transition-state theory on r2SCAN+rVV10 (no better than guessing on published processes) predicts that the initial uptake of tricarbonyl(trimethylenemethane)ruthenium after the inhibitor acetic acid (100 Pa; a full layer wherever it stays) on disordered RuO2 layer on Ru(0001), with 3.8 OH per nm² (a model of ruthenium's native oxide) versus amorphous SiO2 with 4.1 OH per nm² (10 Pa precursor partial pressure) (remark: this method missed its lab check on sticking probabilities; first steps on ideal surfaces, not a film's selectivity; one patch of a glass that a learned potential made; the reference surface relaxed to a lower form; the slab has a lower form; this approach missed its lab check on selectivity; uptake on SiO2 may be too high; uptake on oxidised Ru is rough) has a decimal log of the ratio of uptake rates on oxidized Ru and on SiO2 at 150 °C of 6.7 and a decimal log of the ratio of uptake rates on oxidized Ru and on SiO2 at 250 °C of 5.5.